Simulation summary

Formula & System & Functional & Remark & Result \\
\hline
the reaction Ta(N(CH3)2)(NH3)* → Ta(N(CH3)2)(NH2)* + H* on N-terminated ε-TaN(10-11) & - & harmonic transition-state theory on rev-vdW-DF2 & this method missed its lab check on barriers & log10 of the forward rate constant in s⁻¹ at 200 °C 6.3; log10 of the forward rate constant in s⁻¹ at 300 °C 7.4; log10 of the forward rate constant in s⁻¹ at 400 °C 8.1; log10 of the reverse rate constant in s⁻¹ at 300 °C, per site at unit coverages -5.1 \\
reaction Rh(acac)2* + O* → Rh(acac)* + CH3C(O)2CHC(CH3)O* on Rh(111) & acac: acetylacetonate & harmonic transition-state theory on optB88-vdW//rev-vdW-DF2 & the same calculation in rev-vdW-DF2 missed its lab check on barriers; close to its periodic image, so may depend on the cell's size; DFT didn't follow the whole path & log10(kf/s⁻¹) at 200 °C, per site at unit coverages -8.4; log10(kf/s⁻¹) at 300 °C, per site at unit coverages -4.3; log10(kf/s⁻¹) at 400 °C, per site at unit coverages -1.5; log10 of the reverse rate constant in s⁻¹ at 300 °C, per site at unit coverages 8.0 \\
surface step NH2* + O* ⟶ NH* + OH* on CoSi2(111) terminated by Si & - & harmonic transition-state theory on rev-vdW-DF2 & this method missed its lab check on barriers; a lower minimum lies just before the saddle & log10(kf/s⁻¹) at 200 °C, per site at unit coverages 8.2; log10(kf/s⁻¹) at 300 °C, per site at unit coverages 9.3; log10(kf/s⁻¹) at 400 °C, per site at unit coverages 10.1 \\
CH3C(O)2CHC(C)O(a) → CH3C(CH)(O)O(a) + CCO(a) on the ruthenium (10-11) surface & - & harmonic transition-state theory on RPBE//rev-vdW-DF2 & - & log10 of the forward rate constant in s⁻¹ at 200 °C 4.4; log10 of the forward rate constant in s⁻¹ at 300 °C 6.1; log10 of the forward rate constant in s⁻¹ at 400 °C 7.4; log10 of the reverse rate constant in s⁻¹ at 300 °C, per site at unit coverages 0.1 \\
reaction cyclo[CH(SiCl)CHCHCHCH]* → (Cp)* + SiCl* on Si-terminated ZrSi2(021) (axes c < a < b) & - & harmonic transition-state theory on RPBE//rev-vdW-DF2 & - & log10 of the forward rate constant in s⁻¹ at 200 °C 11.2; log10 of the forward rate constant in s⁻¹ at 300 °C 11.7; log10 of the forward rate constant in s⁻¹ at 400 °C 12.1; log10 of the reverse rate constant in s⁻¹ at 300 °C, per site at unit coverages 4.4 \\
surface reaction CH2* → CH* + H* on the Si-terminated MnP-type RhSi(011) surface (axes b < a < c) & - & harmonic transition-state theory on r2SCAN+rVV10//rev-vdW-DF2 & the same calculation in rev-vdW-DF2 missed its lab check on barriers & log10 of the forward rate constant in s⁻¹ at 200 °C -0.5; log10 of the forward rate constant in s⁻¹ at 300 °C 1.9; log10 of the forward rate constant in s⁻¹ at 400 °C 3.6; log10 of the reverse rate constant in s⁻¹ at 300 °C, per site at unit coverages 7.4 \\
the reaction CH2NH2* → CH2* + NH2* on Si-terminated PtSi(011) (axes b < a < c) & - & harmonic transition-state theory on rev-vdW-DF2 & this method missed its lab check on barriers & log10 of the forward rate constant in s⁻¹ at 200 °C 6.5; log10 of the forward rate constant in s⁻¹ at 300 °C 7.7; log10 of the forward rate constant in s⁻¹ at 400 °C 8.6; log10 of the reverse rate constant in s⁻¹ at 300 °C, per site at unit coverages 2.2 \\
IrF2* + H* → IrF* + HF* on IrAl(110) (Al/Ir termination) & - & harmonic transition-state theory on optB88-vdW//rev-vdW-DF2 & the same calculation in rev-vdW-DF2 missed its lab check on barriers; the surface itself rearranges; a lower path, on which other bonds change too, may exist; only an estimate, as no saddle converged; further bonds break past the saddle & log10(kf/s⁻¹) at 200 °C, per site at unit coverages -0.6; log10(kf/s⁻¹) at 300 °C, per site at unit coverages 1.7; log10(kf/s⁻¹) at 400 °C, per site at unit coverages 3.4; log10 of the reverse rate constant in s⁻¹ at 300 °C, per site at unit coverages 6.2 \\
NH2NH* → NHNH* + H* on N/Ti-terminated TiN(100) & - & harmonic transition-state theory on optB88-vdW//rev-vdW-DF2 & the same calculation in rev-vdW-DF2 missed its lab check on barriers & log10 of the forward rate constant in s⁻¹ at 200 °C 1.9; log10 of the forward rate constant in s⁻¹ at 300 °C 3.8; log10 of the forward rate constant in s⁻¹ at 400 °C 5.1; log10 of the reverse rate constant in s⁻¹ at 300 °C, per site at unit coverages 6.3 \\
the reaction cyclo[CH(SiH)CHCHCHCH]* → (Cp)* + SiH* on Si-terminated TiSi(210) (axes b < c < a) & - & harmonic transition-state theory on optB88-vdW//rev-vdW-DF2 & the same calculation in rev-vdW-DF2 missed its lab check on barriers & log10 of the forward rate constant in s⁻¹ at 200 °C 7.2; log10 of the forward rate constant in s⁻¹ at 300 °C 8.3; log10 of the forward rate constant in s⁻¹ at 400 °C 9.1; log10 of the reverse rate constant in s⁻¹ at 300 °C, per site at unit coverages 5.5 \\
decomposition of surface-bound CH3O to surface-bound HCHO and hydrogen adatom on Mo(111) & - & harmonic transition-state theory on r2SCAN+rVV10//rev-vdW-DF2 & the same calculation in rev-vdW-DF2 missed its lab check on barriers & log10 of the forward rate constant in s⁻¹ at 200 °C 6.7; log10 of the forward rate constant in s⁻¹ at 300 °C 7.7; log10 of the forward rate constant in s⁻¹ at 400 °C 8.3; log10 of the reverse rate constant in s⁻¹ at 300 °C, per site at unit coverages 5.3 \\
dissociation of adsorbed MoO2(NH2)Cl2 into adsorbed MoO2(NH)Cl2 and H on Mo/N-terminated β-Mo2N(001) & - & harmonic transition-state theory on rev-vdW-DF2 & this method missed its lab check on barriers & log10 of the forward rate constant in s⁻¹ at 200 °C -1.9; log10 of the forward rate constant in s⁻¹ at 300 °C 0.9; log10 of the forward rate constant in s⁻¹ at 400 °C 2.8; log10 of the reverse rate constant in s⁻¹ at 300 °C, per site at unit coverages 2.7 \\
cleavage of hydrogen from surface-bound CH3C(C)CH2, with CH3C(C)CH and H both staying adsorbed, on Al3Ti(110) terminated by aluminum & - & harmonic transition-state theory on optB88-vdW//rev-vdW-DF2 & the same calculation in rev-vdW-DF2 missed its lab check on barriers & log10 of the forward rate constant in s⁻¹ at 200 °C 1.6; log10 of the forward rate constant in s⁻¹ at 300 °C 3.8; log10 of the forward rate constant in s⁻¹ at 400 °C 5.3; log10 of the reverse rate constant in s⁻¹ at 300 °C, per site at unit coverages 3.0 \\
the reaction AlH2(acac)* → AlH2* + acac* on Ir(111) & acac: acetylacetonate & harmonic transition-state theory on RPBE//rev-vdW-DF2 & a bond is so stretched that an adsorbate may be little more than its pieces; the path may rise further; the barrier may be far too high, as the path may not begin at the reactant's lowest pose; only an estimate, as no saddle converged & log10 of the forward rate constant in s⁻¹ at 200 °C -33.2; log10 of the forward rate constant in s⁻¹ at 300 °C -25.4; log10 of the forward rate constant in s⁻¹ at 400 °C -19.9; log10 of the reverse rate constant in s⁻¹ at 300 °C, per site at unit coverages -4.4 \\
the reaction CH3NHCH2* → CH3NHCH* + H* on W(110) & - & harmonic transition-state theory on rev-vdW-DF2 & this method missed its lab check on barriers & log10 of the forward rate constant in s⁻¹ at 200 °C 9.2; log10 of the forward rate constant in s⁻¹ at 300 °C 9.9; log10 of the forward rate constant in s⁻¹ at 400 °C 10.4; log10 of the reverse rate constant in s⁻¹ at 300 °C, per site at unit coverages 5.0 \\
SiH2SiH2* → 2 SiH2* on Si-terminated NbSi2(10-12) & - & harmonic transition-state theory on optB88-vdW//rev-vdW-DF2 & the same calculation in rev-vdW-DF2 missed its lab check on barriers; an adsorbate has partly split & log10 of the forward rate constant in s⁻¹ at 200 °C 8.9; log10 of the forward rate constant in s⁻¹ at 300 °C 9.5; log10 of the forward rate constant in s⁻¹ at 400 °C 9.9 \\
surface step CH3NC(CH3)N(ads) → CH3CNCH3(ads) + N(ads) on CsCl-structured RuSi(110) with mixed Ru/Si termination & - & harmonic transition-state theory on rev-vdW-DF2 & this method missed its lab check on barriers & log10 of the forward rate constant in s⁻¹ at 200 °C 6.7; log10 of the forward rate constant in s⁻¹ at 300 °C 7.6; log10 of the forward rate constant in s⁻¹ at 400 °C 8.3; log10 of the reverse rate constant in s⁻¹ at 300 °C, per site at unit coverages 8.7 \\
surface decomposition of CH2OH* to CHOH* + H* on the Si termination of tetragonal-phase MoSi2(112) & - & harmonic transition-state theory on rev-vdW-DF2 & this method missed its lab check on barriers; the barrier may be too low, as DFT didn't follow the whole path & log10 of the forward rate constant in s⁻¹ at 200 °C -1.2; log10 of the forward rate constant in s⁻¹ at 300 °C 1.2; log10 of the forward rate constant in s⁻¹ at 400 °C 2.9 \\
the reaction HMe-amd* → Me-amd* + H* on Si-terminated NiSi2(111) & HMe-amd: N,N'-dimethylacetamidine, Me-amd: N,N'-dimethylacetamidinate & harmonic transition-state theory on RPBE//rev-vdW-DF2 & - & log10 of the forward rate constant in s⁻¹ at 200 °C 5.5; log10 of the forward rate constant in s⁻¹ at 300 °C 6.8; log10 of the forward rate constant in s⁻¹ at 400 °C 7.7; log10 of the reverse rate constant in s⁻¹ at 300 °C, per site at unit coverages 4.9; log10 γ at 300 °C, γ = reaction probability per gas-surface collision -8.2 \\
dissociation of adsorbed CH3OH into adsorbed CH3O and adsorbed H on the Si-terminated (021) surface of C49-TiSi2 (indexed with a < c < b) & - & harmonic transition-state theory on optB88-vdW//rev-vdW-DF2 & the same calculation in rev-vdW-DF2 missed its lab check on barriers & log10 of the forward rate constant in s⁻¹ at 200 °C 9.6; log10 of the forward rate constant in s⁻¹ at 300 °C 10.0; log10 of the forward rate constant in s⁻¹ at 400 °C 10.3; log10 of the reverse rate constant in s⁻¹ at 300 °C, per site at unit coverages -3.3; log10 γ at 300 °C, γ = reaction probability per gas-surface collision -1.8 \\
the reaction CHNH2* → CNH2* + H* on Al-terminated γ-TiAl(110) & - & harmonic transition-state theory on r2SCAN+rVV10//rev-vdW-DF2 & the same calculation in rev-vdW-DF2 missed its lab check on barriers; the slab's lower magnetic state isn't used & log10 of the forward rate constant in s⁻¹ at 200 °C 11.0; log10 of the forward rate constant in s⁻¹ at 300 °C 11.4; log10 of the forward rate constant in s⁻¹ at 400 °C 11.8; log10 of the reverse rate constant in s⁻¹ at 300 °C, per site at unit coverages 4.4 \\
cleavage of fluorine from surface-bound AlCl3F, with AlCl3 and F both staying adsorbed, on RuAl(100) terminated by aluminum & - & harmonic transition-state theory on RPBE//rev-vdW-DF2 & - & log10 of the forward rate constant in s⁻¹ at 200 °C 7.5; log10 of the forward rate constant in s⁻¹ at 300 °C 8.5; log10 of the forward rate constant in s⁻¹ at 400 °C 9.2; log10 of the reverse rate constant in s⁻¹ at 300 °C, per site at unit coverages 8.7 \\
SiHI* → SiI* + H* on Co/Si-terminated CoSi(100) & - & harmonic transition-state theory on optB88-vdW//rev-vdW-DF2 & the same calculation in rev-vdW-DF2 missed its lab check on barriers; a bond is so stretched that an adsorbate may be little more than its pieces & log10 of the forward rate constant in s⁻¹ at 200 °C 12.0; log10 of the forward rate constant in s⁻¹ at 300 °C 12.2; log10 of the forward rate constant in s⁻¹ at 400 °C 12.3 \\
the reaction CH3Cl* → CH3* + Cl* on Al/Sc-terminated Al3Sc(111) & - & harmonic transition-state theory on optB88-vdW//rev-vdW-DF2 & the same calculation in rev-vdW-DF2 missed its lab check on barriers & log10 of the forward rate constant in s⁻¹ at 200 °C 9.0; log10 of the forward rate constant in s⁻¹ at 300 °C 9.8; log10 of the forward rate constant in s⁻¹ at 400 °C 10.4; log10 of the reverse rate constant in s⁻¹ at 300 °C, per site at unit coverages -5.1; log10 γ at 300 °C, γ = reaction probability per gas-surface collision -0.3 \\